{"formula": "4H-SiC", "sg": "P63mc", "case": "Ca on C's site, 4H polytype, hexagonal (h) C site, charge +2, Ca relaxed off the site", "xc": "DFT-PBEsol", "remark": "rough, as its electronic state depends on the k-points", "distance from Ca to Si (the 2 nearest Si among the neighbors of Ca and of its starting site) [Å]": 2.36, "stretching force constant between Ca and Si (the 2 nearest Si among the neighbors of Ca and of its starting site) [eV/Å²]": 12.4, "distance from Ca to C (the 2 nearest C among the neighbors of Ca and of its starting site) [Å]": 2.49, "stretching force constant between Ca and C (the 2 nearest C among the neighbors of Ca and of its starting site) [eV/Å²]": 2.5, "distance from Ca to C (the 3rd to 4th nearest C among the neighbors of Ca and of its starting site) [Å]": 2.54, "stretching force constant between Ca and C (the 3rd to 4th nearest C among the neighbors of Ca and of its starting site) [eV/Å²]": 1.9}